Calculated properties

CoNiSi2, (010) thin film, ~12 Å thick, indexed on the ordered crystal's axes
functional: PBEsol
lattice parameter a: 3.117 Å
cell parameter along the b axis: 5.182 Å
mean distance to the closest neighbouring atom: 2.233 Å
height difference Δz between the highest and lowest atoms: 10.50 Å

HfTiO4 (P-42_1m), (100)-oriented surface, d_slab = 9.3 Å
functional: LDA
electron affinity (EA): 4.92 eV

SnGeTe2 (Cm)
functional: GLLB-SC
calculated energy band gap: 0.79 eV

Sc2Pb (P6_3/mmc)
functional: PBE
average DOS within approximately ±0.2 eV of the Fermi level: 1.689 states/eV per atom